Q: What does r2SCAN give for trigonal Ba7GeTa32O88 in P312, No. 149?
A: The crystal density is 7.99 g cm⁻³, the energy relative to competing phases is 18 meV atom⁻¹ and the E_coh is 7.22 eV/atom.

Task: estimate the r²SCAN+rVV10 result for Sb4Te3 in R-3m.
Answer: crystal density 6.41 g cm⁻³, energy relative to competing phases 2 meV atom⁻¹, E_coh 2.76 eV/atom and DOS(EF) 0.04 per eV per atom

Q: What does r²SCAN+rVV10 give for WGa31Sb8As24 in R3m?
A: The crystal density is 5.53 g cm⁻³, the energy relative to competing phases is 80 meV atom⁻¹, the E_coh is 3.39 eV/atom and the DOS(EF) is 0.02 per eV per atom.

Task: estimate the r²SCAN+rVV10 result for monoclinic ScSb3Te6 in P21/m, No. 11.
Answer: crystal density 6.03 g cm⁻³, energy relative to competing phases 74 meV atom⁻¹ and E_coh 3.12 eV/atom